Compound & Case & Theory & Remark & Result \\
\hline
OH-functionalized amorphous SiO2 (4.1 groups/nm²) & reaction (O)2Al(OiPr)* + H2O → (O)2Al(OH)* + iPrOH (co-reactant's ligand exchange; following O-H* + AlMe2(OiPr) → O-AlMe(OiPr)* + CH4 and then O-H* + O-AlMe(OiPr)* → (O)2Al(OiPr)* + CH4; the grafted Al is bonded to two O, one OH and one Si of the surface), A_cell = 1.45 nm² & RPBE//r²SCAN+rVV10 & r2SCAN+rVV10 missed its lab check on barriers; one patch of a glass that a learned potential made & energy barrier relative to the adsorbed reactants 0.33 eV; E(TS) − E(separated reactants) -0.41 eV; ΔE‡_rev (adsorbed products → TS) 0.60 eV; effective barrier with desorption included (largest climb from any state to a later one along the reaction path) 0.91 eV \\
clean β-Si3N4(0001) surface & etch step *NH2 + *NH → *N + NH3(g) (NH3 forming from NH2 and a neighbouring NH; once the site has reacted with 3 HBr), A_cell = 1.50 nm² & rev-vdW-DF2//r²SCAN+rVV10 & not checked against measurements; the initial surface may have a lower form; the surface is metastable, as it has a lower form & E_act 1.09 eV; ΔE‡_rev (adsorbed products → TS) 1.35 eV; effective barrier (largest energy rise from an earlier to a later state along the pathway, including desorption) 1.83 eV \\
amorphous GeSe network & reaction Ge-Ge + H2O → Ge-OH + H-Ge of one molecule with one Ge-Ge bond, for one 2.56 Å bond taken as typical, between an attacked Ge with 1 Se and 2 Ge nearest neighbours and a leaving Ge with 1 Se and 3 Ge at 98°, 128° and 132° to the bond & r²SCAN on r²SCAN+rVV10 geometries & barely checked against measurements; a learned potential made the glass; other bonds change too; probably about 0.2 eV too low, to judge by coupled cluster on molecules; includes the molecule's move from another atom, where it may react more easily; the attacked bond doesn't fully break & transition-state energy above the molecule's lowest state beside the bond 1.70 eV \\
amorphous TiSi2O6 network & reaction Ti-O + NH3 → Ti-NH2 + H-O of one molecule with one Ti-O bond, single typical site: bond length 1.79 Å, Ti under attack with 5 O neighbors, departing O with 2 Ti neighbors and a bond angle of 120° & PBE0-D3(BJ) on r²SCAN+rVV10 geometries & barely checked against measurements; a learned potential made the glass; other bonds change too; probably about 0.2 eV too low, to judge by coupled cluster on molecules; the search is unsure in glasses with a metal; the attacked bond doesn't fully break; a higher saddle may lie on the way & transition-state energy above the molecule's lowest state beside the bond 1.58 eV \\